First-principles data

When ordered Cd0.25Hg0.5Zn0.25Te0.75S0.25 (Pm) is calculated with MACE-MPA-0 (machine-learned potential), the Hill-averaged shear modulus G_H is 14.49 GPa, the polycrystalline Young's modulus (Hill) is 38.47 GPa, the largest normal-mode wavenumber at the simulation cell's Brillouin-zone center is 228.8 cm-1, the formation energy referenced to the Amm2 phases of CdHg2ZnTe4 and CdHg2ZnS4 is 25.61 meV atom⁻¹, the Voigt-Reuss-Hill Poisson ratio ν_VRH is 0.327 and the isotropic aggregate V_P is 2.980 km s⁻¹.

When InZnTi4C2 (P-6m2) is calculated with r²SCAN, the volumetric mass density is 5.715 g/cc, the average nearest-neighbor distance ⟨d_NN⟩ is 2.320 Å, the cell length a is 3.089 Å, the unit-cell parameter c is 13.92 Å and the average distance from the C site to its 6 nearest neighbors is 2.113 Å.